Relaxed structures from a DFT study of interstitial O near the interface of Hf0.5Zr0.5O2/SiO2 on Si(001)

They can include metastable forms and reference structures, such as a clean host or a free molecule. Learned potentials proposed many of the starting structures, and made any amorphous part.

A periodic cell (H4Hf17O131Si122Zr16), relaxed in r2SCAN:
290
Lattice="10.8885 0 0 0 10.8885 0 1.0861 -0.355 38.0228" pbc="T T T"
O 2.817 2.745 0.174
O 8.29 8.118 0.191
Si 9.428 9.281 0.248
Si 1.562 1.731 0.42
Si 3.969 3.896 0.355
Si 1.967 7.067 0.397
Si 4.078 9.395 0.425
Si 7.189 6.962 0.495
Si 7.462 1.819 0.554
Si 9.149 3.589 0.6
Si 0.207 8.171 1.548
Si 2.804 0.062 1.622
Si 8.442 0.035 1.695
Si 5.639 2.803 1.667
Si 5.61 8.191 1.736
Si 0.068 2.77 1.849
Si 8.29 5.391 1.813
Si 2.97 5.49 1.772
Si 4.244 1.39 2.986
Si 9.761 6.809 3.008
Si 1.503 9.545 3.007
Si 7.005 9.579 3.04
Si 1.512 4.162 3.092
Si 4.318 6.823 3.147
Si 9.745 1.303 3.187
Si 6.901 4.114 3.173
Si 5.605 0.035 4.387
Si 2.899 2.749 4.387
Si 8.323 2.715 4.449
Si 2.887 8.207 4.4
Si 8.377 8.181 4.374
Si 0.225 -0.036 4.495
Si 0.18 5.502 4.46
Si 5.62 5.48 4.547
Si 1.578 1.383 5.798
Si 6.957 1.369 5.79
Si 4.226 4.091 5.812
Si 9.703 4.101 5.79
Si 1.546 6.855 5.794
Si 7.035 6.85 5.816
Si 9.711 9.51 5.803
Si 4.261 9.557 5.776
Si 8.34 0.007 7.125
Si 5.614 2.739 7.148
Si 11.079 2.741 7.145
Si 2.889 5.482 7.148
Si 2.927 0.031 7.172
Si 8.367 5.462 7.178
Si 5.639 8.204 7.15
Si 11.072 8.171 7.173
Si 4.293 1.391 8.538
Si 9.696 1.37 8.489
Si 1.542 4.125 8.508
Si 6.977 4.092 8.512
Si 4.275 6.819 8.506
Si 1.55 9.538 8.512
Si 7.008 9.557 8.519
Si 9.725 6.818 8.551
Si 11.038 -0.01 9.844
Si 5.675 0.036 9.884
Si 8.33 2.718 9.867
Si 2.937 2.796 9.854
Si 5.63 5.456 9.878
Si 11.08 5.454 9.902
Si 2.933 8.19 9.871
Si 8.35 8.188 9.895
Si 1.546 1.389 11.091
Si 9.669 4.092 11.215
Si 1.57 6.831 11.236
Si 6.974 6.823 11.241
Si 4.338 9.544 11.214
Si 7.012 1.369 11.304
Si 4.302 4.115 11.291
Si 9.691 9.547 11.285
Si 2.952 0.093 12.419
Si 11.049 2.665 12.455
Si 2.952 5.526 12.625
Si 8.325 5.468 12.596
Si 5.668 8.192 12.65
Si 11.097 8.186 12.598
Si 8.318 -0.026 12.717
Si 5.666 2.74 12.678
Si 1.522 4.049 13.733
Si 1.657 9.616 13.771
Si 4.269 1.317 13.946
Si 9.722 6.823 13.95
Si 9.777 1.332 13.954
Si 7.003 4.127 14.057
Si 4.245 6.926 14.068
Si 6.993 9.491 14.176
Si 2.623 2.525 15.086
Si 10.931 5.194 15.092
Si 0.553 0.195 15.195
Si 8.723 2.976 15.218
Si 3.273 8.78 15.241
Si 5.842 5.776 15.337
Si 5.085 10.409 15.261
Si 8.236 7.856 15.48
O 1.56 1.406 15.636
O 9.839 4.096 15.703
O 7.053 6.776 15.79
H 0.838 5.827 16.167
O 3.077 3.332 16.423
O 8.181 2.2 16.551
O 11.204 10.262 16.599
H 5.356 -0.042 16.661
O 5.102 5.426 16.746
O 2.489 8.655 16.708
O 8.914 8.113 16.963
Si 1.291 9.37 17.564
O 6.492 3.588 17.915
Si 7.868 2.743 18.044
Si 2.603 3.388 17.97
O 10.033 5.927 17.99
O 1.077 3.986 18.069
Si 5.316 4.673 18.151
Si 9.79 7.518 18.205
O 11.229 8.255 18.247
O 9.241 3.489 18.53
O 2.683 1.905 18.586
Si 10.518 4.514 18.645
O 3.833 4.217 18.66
O 1.986 10.263 18.721
O 7.447 1.543 19.015
O 5.942 5.608 19.317
Si 2.09 0.765 19.55
O 9.008 7.753 19.637
O 0.589 1.272 19.927
O 6.667 10.106 20.01
O 10.776 4.781 20.211
Si 7.541 0.574 20.291
O 9.138 0.273 20.453
Si 6.415 5.233 20.823
O 2.967 0.596 20.893
Si 10.4 1.038 21.083
O 7.87 4.59 21.075
Si 9.239 8.027 21.225
Hf 6.029 8.829 21.348
O 5.339 4.179 21.466
O 6.41 6.707 21.522
O 10.443 8.972 21.536
O 7.104 1.231 21.691
O 3.307 5.767 21.697
Zr 9.77 4.491 21.828
O 10.06 2.431 21.913
O 4.175 8.251 21.925
O 9.384 6.632 22.098
O 7.909 8.625 22.058
O 2.912 3.147 22.192
Si 3.944 4.374 22.225
O 1.582 7.675 22.195
O 11.028 0.286 22.379
Si 3.057 7.187 22.413
O 5.42 10.303 22.618
Hf 3.206 1.048 22.804
Zr 0.72 9.231 23.143
O 11.357 4.804 23.168
O 2.607 9.98 23.307
Zr 7.638 6.671 23.37
Hf 6.624 0.859 23.586
O 4.945 1.959 23.629
O 1.64 1.813 23.754
O 6.511 5.042 23.833
O 3.887 4.605 23.883
Hf 10.479 1.55 23.991
O 8.458 1.971 24.034
O 8.911 4.887 23.958
O 3.383 7.203 24.087
O 5.916 7.636 24.08
Hf 1.9 3.823 24.203
Zr 4.464 9.211 24.172
O 11.529 7.837 24.724
Zr 10.489 6.028 24.775
O 8.788 7.476 24.838
O 10.679 10.634 24.802
O 6.298 10.15 24.933
Zr 7.562 3.625 25.04
Hf 5.077 5.94 25.011
O 3.758 0.321 25.116
O 11.051 3.079 25.299
O 1.45 5.471 25.502
O 6.63 1.68 25.59
Zr 4.595 2.207 25.802
O 2.753 3.016 25.947
O 5.643 4.039 25.935
Hf 2.196 7.307 26.074
O 3.757 8.75 26.094
O 6.76 6.285 26.338
O 3.821 6.032 26.567
O 8.675 9.747 26.594
O 9.854 6.001 26.662
Hf 8.355 7.588 26.842
Hf 10.58 10.43 26.845
Zr 6.86 10.625 26.822
O 1.52 0.775 26.927
O 8.059 3.746 26.939
O 1.315 9.109 26.945
Zr 3.074 10.453 26.983
O 10.001 1.466 27.106
Hf 0.991 2.715 27.204
O 4.789 0.825 27.393
O 6.576 8.771 27.642
Zr 6.542 4.924 27.901
O 1.923 6.844 28.111
O 10.004 7.925 28.12
O 7.351 1.134 28.239
O 10.459 3.915 28.259
Hf 8.94 2.502 28.443
O 4.964 3.602 28.399
O 2.312 3.716 28.408
Zr 3.384 5.442 28.561
O 8.074 6.17 28.581
Hf 10.006 5.851 28.81
O 5.251 6.36 28.916
O 10.659 10.341 28.945
O 2.805 9.673 28.976
Zr 0.859 8.506 29.077
Zr 5.652 1.868 29.238
O 0.976 1.838 29.45
O 7.376 3.521 29.438
Hf 5.821 8.281 29.474
O 5.485 10.417 29.732
O 3.777 1.439 29.89
O 11.119 6.897 30.201
O 9.312 1.87 30.332
Hf 2.442 2.908 30.319
O 2.95 5.044 30.467
O 7.415 8.087 30.481
Hf 3.68 10.335 30.596
Zr 10.939 0.501 30.668
O 9.583 4.642 30.81
O 4.443 8.421 30.971
O 11.765 9.338 31.013
O 5.792 2.644 31.171
Zr 7.899 3.322 31.43
O 2.095 0.857 31.678
O 1.086 3.583 31.747
Si 10.619 4.425 32.029
Si 7.769 8.221 32.044
O 7.058 5.002 32.116
O 3.597 3.311 32.188
Hf 11.204 7.774 32.228
O 7.66 1.409 32.304
O 9.206 7.612 32.299
O 2.404 7.182 32.355
O 7.627 9.769 32.447
O 9.942 0.197 32.47
Zr 2.596 5.1 32.591
Si 5.047 2.629 32.671
O 11.28 5.721 32.711
O 3.333 9.871 32.785
O 6.508 7.551 32.896
Si 8.463 0.106 33.036
O 4.708 5.946 33.041
Hf 4.054 7.948 33.043
Si 2.899 0.528 33.084
O 4.423 1.147 33.052
O 9.736 3.525 33.118
O 6.914 2.3 33.209
Si 6.349 5.909 33.219
O 5.276 3.568 34.049
O 11.139 8.71 33.989
O 2.016 0.807 34.378
O 2.435 5.21 34.545
O 8.094 0.209 34.598
O 7.18 5.777 34.613
Si 9.967 3.441 34.791
O 3.403 7.632 34.909
O 11.468 2.847 35.142
O 9.668 4.938 35.308
O 9.219 7.475 35.33
O 8.742 2.577 35.353
Si 10.72 8.146 35.434
Si 1.933 1.954 35.534
O 3.409 2.635 35.499
Si 5.011 2.966 35.544
Si 2.425 6.48 35.545
Si 8.488 6.045 35.554
Si 7.694 1.374 35.656
O 6.098 1.736 35.708
O 11.799 7.002 35.806
O 10.767 9.238 36.669
O 5.34 3.956 36.795
O 1.835 1.244 36.993
O 2.829 5.919 37.017
O 8.091 0.839 37.122
O 7.893 5.957 37.063
H 5.808 9.611 37.233
H 10.714 3.672 37.294
O 4.079 7.905 37.978

A periodic cell (H4Hf17O131Si122Zr16), relaxed in r2SCAN:
290
Lattice="10.8885 0 0 0 10.8885 0 1.0861 -0.355 38.0228" pbc="T T T"
O 2.845 2.738 0.147
O 8.319 8.119 0.202
Si 4.022 3.866 0.282
Si 9.456 9.281 0.26
Si 1.59 1.734 0.43
Si 2.019 7.082 0.365
Si 4.123 9.421 0.433
Si 7.205 6.976 0.506
Si 7.507 1.811 0.582
Si 9.184 3.586 0.61
Si 0.246 8.165 1.535
Si 2.834 0.07 1.632
Si 8.484 0.031 1.72
Si 5.669 2.8 1.656
Si 3.025 5.482 1.713
Si 8.315 5.394 1.806
Si 5.639 8.206 1.75
Si 0.102 2.774 1.862
Si 4.275 1.397 2.989
Si 9.793 6.81 2.998
Si 1.532 9.542 3.003
Si 1.563 4.174 3.072
Si 4.342 6.814 3.13
Si 7.038 9.584 3.055
Si 9.784 1.304 3.202
Si 6.928 4.115 3.165
Si 5.633 0.04 4.392
Si 8.349 2.716 4.448
Si 2.93 2.757 4.385
Si 0.218 5.504 4.445
Si 2.913 8.199 4.391
Si 8.41 8.178 4.375
Si 0.259 -0.041 4.5
Si 5.646 5.48 4.54
Si 1.608 1.386 5.795
Si 6.983 1.373 5.794
Si 4.253 4.095 5.812
Si 9.735 4.104 5.781
Si 7.061 6.849 5.811
Si 1.571 6.856 5.792
Si 9.738 9.509 5.806
Si 4.286 9.554 5.77
Si 8.364 0.007 7.125
Si 0.215 2.74 7.141
Si 5.638 2.741 7.149
Si 2.912 5.484 7.147
Si 5.664 8.203 7.146
Si 2.953 0.03 7.168
Si 8.394 5.461 7.172
Si 0.208 8.17 7.174
Si 4.315 1.39 8.536
Si 9.719 1.372 8.488
Si 1.563 4.126 8.504
Si 7.001 4.094 8.51
Si 4.296 6.821 8.504
Si 9.745 6.818 8.549
Si 1.572 9.54 8.511
Si 7.029 9.557 8.517
Si 11.058 -0.01 9.844
Si 5.694 0.036 9.883
Si 8.349 2.717 9.865
Si 2.955 2.794 9.852
Si 5.65 5.456 9.876
Si 11.098 5.452 9.9
Si 2.952 8.191 9.87
Si 8.368 8.187 9.893
Si 1.562 1.39 11.091
Si 9.684 4.093 11.214
Si 1.586 6.831 11.233
Si 6.99 6.825 11.24
Si 4.354 9.546 11.213
Si 7.028 1.369 11.303
Si 4.318 4.115 11.289
Si 9.707 9.547 11.284
Si 2.966 0.094 12.421
Si 11.061 2.664 12.454
Si 2.965 5.524 12.623
Si 8.338 5.468 12.596
Si 5.68 8.192 12.648
Si 11.11 8.183 12.597
Si 8.33 -0.028 12.715
Si 5.679 2.739 12.677
Si 1.531 4.049 13.732
Si 1.668 9.616 13.769
Si 4.281 1.319 13.95
Si 9.785 1.334 13.953
Si 9.733 6.823 13.952
Si 7.012 4.129 14.055
Si 4.253 6.928 14.066
Si 7.001 9.492 14.174
Si 2.627 2.524 15.086
Si 10.94 5.192 15.094
Si 0.559 0.193 15.19
Si 8.729 2.977 15.217
Si 3.278 8.78 15.244
Si 5.847 5.777 15.335
Si 5.094 10.409 15.264
Si 8.24 7.856 15.478
O 1.569 1.4 15.633
O 9.847 4.093 15.705
O 7.059 6.775 15.79
H 0.846 5.823 16.172
O 3.066 3.334 16.426
O 8.178 2.202 16.549
O 11.203 10.258 16.593
H 5.369 -0.045 16.664
O 5.098 5.431 16.742
O 2.489 8.655 16.71
O 8.912 8.118 16.963
Si 1.286 9.368 17.562
O 6.48 3.59 17.908
Si 7.855 2.744 18.04
Si 2.59 3.39 17.972
O 10.026 5.929 17.99
O 1.065 3.987 18.078
Si 5.304 4.674 18.146
Si 9.782 7.519 18.206
O 11.223 8.255 18.249
O 9.225 3.491 18.532
O 2.67 1.908 18.589
Si 10.504 4.515 18.648
O 3.821 4.22 18.658
O 1.974 10.265 18.721
O 7.429 1.544 19.01
O 5.923 5.605 19.318
Si 2.069 0.769 19.549
O 8.993 7.75 19.634
O 11.453 1.274 19.916
O 6.642 10.107 20.003
O 10.748 4.782 20.217
Si 7.519 0.573 20.285
O 9.115 0.269 20.447
Si 6.377 5.229 20.83
O 2.937 0.6 20.897
Si 10.377 1.038 21.074
O 7.832 4.588 21.088
Si 9.204 8.022 21.226
Hf 5.996 8.832 21.34
O 5.298 4.177 21.471
O 6.366 6.702 21.531
O 10.399 8.975 21.545
O 7.081 1.229 21.686
O 3.272 5.768 21.705
Zr 9.736 4.492 21.829
O 10.025 2.427 21.906
O 4.145 8.253 21.93
O 9.346 6.628 22.101
O 7.87 8.617 22.053
O 2.866 3.153 22.2
Si 3.905 4.374 22.234
O 1.551 7.683 22.187
O 11.015 0.292 22.369
Si 3.023 7.191 22.414
O 5.396 10.3 22.612
Hf 3.159 1.053 22.81
Zr 0.683 9.232 23.14
O 11.311 4.804 23.174
O 2.573 9.981 23.311
Zr 7.596 6.66 23.37
Hf 6.585 0.869 23.578
O 4.904 1.963 23.616
O 1.597 1.821 23.766
O 3.849 4.602 23.894
O 6.469 5.028 23.851
Hf 10.434 1.56 23.976
O 8.413 1.987 24.036
O 8.867 4.885 23.965
O 3.345 7.208 24.087
O 5.882 7.629 24.098
Hf 1.856 3.831 24.213
Zr 4.433 9.213 24.17
O 11.479 7.836 24.715
Zr 10.439 6.024 24.789
O 8.739 7.471 24.842
O 10.618 10.642 24.787
O 6.257 10.16 24.925
Hf 5.043 5.938 25.026
O 3.721 0.334 25.11
Zr 7.52 3.629 25.065
O 10.992 3.085 25.299
O 1.404 5.476 25.507
O 6.584 1.684 25.591
Zr 4.541 2.216 25.79
O 2.7 3.021 25.954
O 5.592 4.036 25.974
Hf 2.153 7.322 26.061
O 3.71 8.77 26.09
O 6.727 6.261 26.358
O 3.774 6.054 26.558
O 8.625 9.746 26.595
O 9.792 5.989 26.671
Hf 8.31 7.578 26.845
Hf 10.529 10.44 26.829
Zr 6.822 10.634 26.815
O 1.454 0.786 26.911
O 1.264 9.12 26.926
O 8.003 3.736 26.975
Zr 3.02 10.472 26.978
O 9.926 1.468 27.11
Hf 0.918 2.72 27.206
O 4.708 0.878 27.411
O 6.511 8.773 27.604
Zr 6.498 4.915 27.946
O 1.877 6.861 28.091
O 9.955 7.915 28.12
O 7.282 1.128 28.255
O 10.388 3.92 28.278
O 2.24 3.728 28.398
Hf 8.876 2.503 28.457
O 4.898 3.63 28.484
Zr 3.343 5.45 28.547
O 8.023 6.166 28.621
Hf 9.96 5.86 28.845
O 5.217 6.373 28.903
O 10.601 10.331 28.926
O 2.764 9.714 28.955
Zr 11.716 8.507 29.055
Zr 5.589 1.868 29.274
O 0.876 1.848 29.438
Hf 5.768 8.302 29.436
O 7.289 3.456 29.486
O 5.419 10.424 29.694
O 3.712 1.474 29.994
O 11.083 6.932 30.214
Hf 2.319 2.95 30.303
O 9.237 1.864 30.368
O 2.859 5.125 30.422
O 7.401 8.221 30.432
Hf 3.639 10.327 30.607
Zr 10.848 0.457 30.656
O 9.535 4.68 30.829
O 4.367 8.385 30.894
O 0.904 9.377 30.968
O 5.833 2.458 31.334
Zr 7.921 3.193 31.483
O 1.864 0.899 31.717
O 1.047 3.709 31.734
Si 10.579 4.524 32.049
Si 7.727 8.236 31.993
O 3.527 3.437 32.092
O 7.052 4.845 32.188
Hf 11.259 7.88 32.25
O 9.626 -0.125 32.259
O 9.208 7.848 32.291
O 2.442 7.289 32.393
O 7.235 9.792 32.542
Si 4.8 2.608 32.595
Zr 2.558 5.271 32.553
O 7.723 1.643 32.743
O 11.223 5.837 32.727
O 3.166 9.849 32.723
O 6.553 7.433 32.797
O 5.769 9.889 32.903
O 4.161 1.181 33.016
Hf 4.278 8.076 33.033
Si 8.287 0.197 33.066
Si 2.692 0.475 33.073
O 9.761 3.582 33.147
O 4.723 5.949 33.052
Si 6.355 5.826 33.224
O 5.41 3.331 33.935
O 11.154 8.788 34.008
O 1.894 0.73 34.426
O 2.468 5.252 34.517
O 7.196 5.777 34.621
O 8.18 0.014 34.673
Si 9.98 3.413 34.807
O 3.539 7.671 34.865
O 11.498 2.856 35.156
O 8.784 2.464 35.303
O 9.291 7.431 35.326
O 3.458 2.534 35.423
O 9.642 4.876 35.39
Si 10.764 8.169 35.437
Si 1.94 1.924 35.535
Si 5.08 2.806 35.462
Si 2.526 6.541 35.495
O 6.173 1.587 35.619
Si 8.502 6.035 35.574
Si 7.774 1.24 35.666
O 11.905 7.08 35.777
O 5.415 3.822 36.696
O 10.778 9.249 36.683
O 1.856 1.255 37.011
O 2.921 5.961 36.966
O 7.877 5.997 37.072
O 8.141 0.8 37.163
H 10.758 3.646 37.302
H 5.862 9.643 37.251
O 4.119 7.941 37.979

A periodic cell (H4Hf17O131Si122Zr16), relaxed in r2SCAN:
290
Lattice="10.8885 0 0 0 10.8885 0 1.0861 -0.355 38.0228" pbc="T T T"
O 2.811 2.733 0.146
O 8.295 8.117 0.199
Si 3.979 3.871 0.286
Si 9.442 9.27 0.253
Si 1.558 1.724 0.414
Si 1.978 7.062 0.398
Si 4.087 9.39 0.424
Si 7.193 6.963 0.511
Si 7.497 1.817 0.591
Si 9.167 3.593 0.616
Si 2.809 0.057 1.617
Si 5.643 2.8 1.645
Si 0.219 8.164 1.554
Si 8.47 0.025 1.717
Si 3.001 5.472 1.738
Si 5.618 8.194 1.744
Si 8.301 5.393 1.821
Si 0.084 2.767 1.858
Si 4.254 1.389 2.976
Si 9.773 6.806 3.014
Si 1.514 9.542 3.008
Si 7.019 9.577 3.048
Si 1.539 4.16 3.081
Si 4.327 6.81 3.137
Si 9.767 1.299 3.201
Si 6.904 4.108 3.164
Si 5.614 0.036 4.384
Si 2.914 2.746 4.384
Si 8.33 2.711 4.446
Si 2.898 8.197 4.394
Si 8.388 8.177 4.38
Si 0.243 -0.041 4.504
Si 0.2 5.497 4.453
Si 5.631 5.475 4.544
Si 1.594 1.382 5.799
Si 6.965 1.369 5.79
Si 4.237 4.089 5.811
Si 9.715 4.099 5.783
Si 7.044 6.845 5.815
Si 1.556 6.853 5.793
Si 9.721 9.508 5.806
Si 4.271 9.553 5.769
Si 8.348 0.007 7.124
Si 5.624 2.738 7.148
Si 11.089 2.739 7.142
Si 2.898 5.481 7.146
Si 5.649 8.202 7.147
Si 2.94 0.028 7.17
Si 8.379 5.459 7.174
Si 11.081 8.168 7.173
Si 4.303 1.389 8.536
Si 9.704 1.371 8.487
Si 1.549 4.125 8.505
Si 6.987 4.092 8.509
Si 4.283 6.819 8.503
Si 9.733 6.817 8.55
Si 1.558 9.538 8.51
Si 7.016 9.556 8.517
Si 11.046 -0.01 9.842
Si 5.684 0.036 9.883
Si 8.338 2.718 9.865
Si 2.944 2.795 9.851
Si 5.638 5.457 9.874
Si 11.087 5.454 9.9
Si 2.94 8.191 9.869
Si 8.357 8.188 9.892
Si 1.551 1.391 11.089
Si 9.674 4.094 11.212
Si 1.576 6.832 11.233
Si 6.98 6.825 11.239
Si 4.344 9.546 11.211
Si 7.019 1.371 11.302
Si 4.308 4.116 11.288
Si 9.697 9.549 11.282
Si 2.958 0.097 12.418
Si 11.053 2.667 12.452
Si 2.957 5.527 12.621
Si 8.331 5.471 12.594
Si 5.673 8.194 12.646
Si 11.102 8.187 12.596
Si 8.323 -0.025 12.714
Si 5.671 2.742 12.675
Si 1.523 4.053 13.729
Si 1.661 9.62 13.767
Si 4.273 1.322 13.946
Si 9.726 6.828 13.949
Si 9.779 1.337 13.951
Si 7.006 4.132 14.053
Si 4.248 6.931 14.064
Si 6.995 9.495 14.172
Si 2.623 2.531 15.082
Si 10.934 5.197 15.09
Si 0.555 0.2 15.188
Si 8.724 2.982 15.216
Si 3.275 8.785 15.239
Si 5.845 5.782 15.332
Si 5.088 10.413 15.259
Si 8.236 7.862 15.477
O 1.565 1.408 15.633
O 9.842 4.099 15.702
O 7.056 6.78 15.789
H 0.841 5.83 16.166
O 3.068 3.346 16.418
O 8.178 2.209 16.55
O 11.201 10.265 16.591
H 5.362 -0.04 16.66
O 5.099 5.434 16.74
O 2.489 8.662 16.706
O 8.91 8.127 16.962
Si 1.288 9.376 17.558
O 6.485 3.597 17.914
Si 7.861 2.753 18.041
Si 2.594 3.403 17.964
O 10.022 5.94 17.987
O 1.069 4.001 18.068
Si 5.309 4.683 18.146
Si 9.784 7.531 18.204
O 11.227 8.262 18.244
O 9.232 3.5 18.53
O 2.67 1.919 18.576
Si 10.509 4.528 18.642
O 3.825 4.229 18.655
O 1.977 10.275 18.714
O 7.439 1.551 19.011
O 5.933 5.621 19.311
Si 2.072 0.78 19.538
O 9.006 7.773 19.636
O 0.569 1.285 19.911
O 6.649 10.122 20.015
O 10.763 4.798 20.209
Si 7.525 0.589 20.292
O 9.121 0.288 20.463
Si 6.399 5.251 20.82
O 2.949 0.615 20.882
Si 10.389 1.057 21.077
O 7.854 4.608 21.075
Si 9.225 8.048 21.226
Hf 6.007 8.845 21.354
O 5.32 4.199 21.462
O 6.392 6.725 21.519
O 10.423 8.996 21.55
O 7.08 1.253 21.687
O 3.288 5.792 21.698
Zr 9.755 4.513 21.824
O 10.048 2.45 21.906
O 4.151 8.273 21.917
O 9.369 6.651 22.096
O 7.891 8.64 22.057
O 2.893 3.17 22.182
Si 3.925 4.398 22.218
O 1.561 7.694 22.212
O 11.033 0.314 22.369
Si 3.039 7.211 22.417
O 5.401 10.321 22.625
Hf 3.184 1.07 22.787
Zr 0.705 9.259 23.15
O 11.34 4.829 23.163
O 2.598 10.007 23.312
Zr 7.621 6.693 23.367
Hf 6.605 0.878 23.582
O 4.917 1.968 23.626
O 1.63 1.836 23.752
O 6.49 5.064 23.831
O 3.871 4.626 23.877
Hf 10.465 1.575 23.981
O 8.441 1.99 24.026
O 8.894 4.911 23.957
O 3.37 7.23 24.093
O 5.897 7.661 24.072
Hf 1.883 3.848 24.197
Zr 4.445 9.239 24.189
O 11.516 7.872 24.741
O 10.669 -0.232 24.786
Zr 10.477 6.058 24.768
O 8.773 7.503 24.83
O 6.286 10.17 24.936
Zr 7.54 3.647 25.027
Hf 5.056 5.962 25.007
O 3.746 0.329 25.148
O 11.036 3.103 25.287
O 1.435 5.497 25.496
O 6.609 1.703 25.58
Zr 4.571 2.223 25.796
O 2.735 3.042 25.939
O 5.623 4.061 25.938
Hf 2.184 7.329 26.088
O 3.748 8.77 26.118
O 6.741 6.322 26.329
O 3.808 6.045 26.572
O 8.667 9.771 26.586
O 9.841 6.032 26.652
Zr 6.857 -0.237 26.818
Hf 8.345 7.613 26.836
Hf 10.577 10.454 26.834
O 1.514 0.797 26.932
O 8.042 3.777 26.922
O 1.314 9.135 26.967
Zr 3.066 10.471 27.023
O 9.98 1.49 27.071
Hf 0.977 2.737 27.194
O 4.764 0.878 27.414
O 6.571 8.804 27.645
Zr 6.523 4.97 27.891
O 1.916 6.871 28.119
O 9.989 7.94 28.124
O 7.326 1.182 28.221
O 10.439 3.945 28.233
Hf 8.926 2.535 28.402
O 2.3 3.729 28.398
O 4.952 3.653 28.427
Zr 3.371 5.464 28.574
O 8.06 6.2 28.572
Hf 9.998 5.874 28.805
O 5.232 6.408 28.93
O 10.619 10.367 28.912
Zr 11.711 8.535 29.093
O 2.777 9.729 29.05
Zr 5.644 1.915 29.237
O 0.893 1.883 29.43
O 7.379 3.584 29.407
Hf 5.829 8.324 29.485
O 5.485 10.457 29.72
O 3.775 1.483 29.941
O 11.123 6.89 30.194
O 9.203 1.894 30.328
Hf 2.391 2.919 30.307
O 2.915 5.038 30.464
O 7.432 8.123 30.473
Hf 3.709 10.388 30.649
Zr 10.855 0.521 30.657
O 9.617 4.653 30.799
O 4.499 8.493 31.029
O 11.588 9.342 31.018
O 5.886 2.664 31.198
Zr 7.922 3.356 31.369
O 1.891 0.824 31.624
O 1.091 3.575 31.779
Si 10.631 4.433 32.043
Si 7.801 8.273 32.036
O 3.635 3.28 32.134
O 7.118 4.987 32.174
Hf 11.196 7.751 32.237
O 2.421 7.125 32.322
O 9.207 7.594 32.3
O 7.744 9.842 32.371
O 9.945 0.399 32.517
Si 5.005 2.395 32.622
Zr 2.649 5.046 32.602
O 7.643 1.609 32.657
O 11.29 5.715 32.74
O 3.049 9.759 32.752
O 4.095 1.022 32.881
O 6.547 7.589 32.89
Si 2.602 0.408 33.046
O 6.277 1.148 32.986
Hf 4.015 7.94 33.044
Si 8.477 0.185 33.086
O 9.727 3.538 33.111
O 4.744 5.945 33.054
Si 6.384 5.948 33.221
O 5.377 3.329 33.964
O 11.129 8.702 33.991
O 1.827 0.739 34.389
O 2.47 5.175 34.555
O 7.156 5.8 34.642
O 8.188 0.078 34.676
Si 9.94 3.413 34.781
O 3.385 7.618 34.913
O 11.452 2.852 35.151
O 8.704 2.518 35.283
O 9.621 4.893 35.334
O 9.222 7.451 35.344
O 3.428 2.494 35.41
Si 10.721 8.124 35.435
Si 1.9 1.915 35.519
Si 5.047 2.824 35.479
Si 2.423 6.454 35.546
Si 8.473 6.033 35.576
Si 7.741 1.267 35.69
O 6.142 1.614 35.739
O 11.789 6.961 35.782
O 5.335 3.867 36.706
O 10.791 9.211 36.673
O 1.818 1.243 36.995
O 2.823 5.911 37.024
O 7.881 5.954 37.086
O 8.177 0.806 37.161
H 5.821 9.605 37.234
H 10.722 3.654 37.3
O 4.089 7.9 37.973
